Within r2SCAN meta-GGA, tetragonal Cu1 Hf4 Mn1 in P4/mmm is found to have a Vzz(Mn) of -0.58 ×10²¹ V/m², an asymmetry parameter of the electric field gradient at Mn of 0.00, a magnitude of e²qQ/h at the Mn site of 4.63 MHz, a frequency of the uppermost Mn NQR line of 1.39 MHz, a Vzz(Cu) of -3.70 ×10²¹ V/m² and an asymmetry parameter of the electric field gradient at Cu of 0.00.
monoclinic Ag1 Cu1 Te3 Ti1 in C2/m was studied in r2SCAN+rVV10, where its elastic stiffness C46 equals -2.3 GPa.
Rb2KHfOF5 in I4mm was studied in r2SCAN meta-GGA, where its effective mass of electrons equals 0.53 m_e.
monoclinic C₁₀H₁₂N₂O₅S in P2₁ was studied in r2SCAN+rVV10 shifted to the HSE06 gap, where its direct optical absorption onset E_onset at 1 μm⁻¹ equals 5.07 eV, its computed absorption onset relative to the band gap equals 0.14 eV, its direct optical absorption onset E_onset at 10 μm⁻¹ equals 5.12 eV, its α_dir(589 nm) equals 0.00 per μm and its theoretical maximum power conversion efficiency of a 0.5 μm thick solar cell from direct absorption equals 0.0 %.
Within r2SCAN meta-GGA, tetragonal Mo6 Nb1 Ti1 in P4/mmm is found to have an elastic shear modulus of 92.6 GPa, a Young's modulus E of 246 GPa, a Poisson's ratio (μ) of 0.33, a mass density of 9.39 g/cm3, an incompressibility K of 240 GPa and a universal anisotropic index of 0.51.
rhombohedral B1 Ba2 Pt6 Sn1 in R3̄m was studied in r2SCAN meta-GGA, where its mean atomic volume equals 20.3 Å³/atom.
Within r2SCAN meta-GGA, the 121Sb Mössbauer spectrum of Ti4Ta2C3Sb3 in C2/c is found to have a mean isomer shift δ with respect to InSb of 0.42 mm/s.
tetragonal Al1 Ga1 V1 in I4/mmm was studied in r2SCAN meta-GGA, where its electronic density of states at the Fermi level N(EF) equals 0.36 per eV per atom.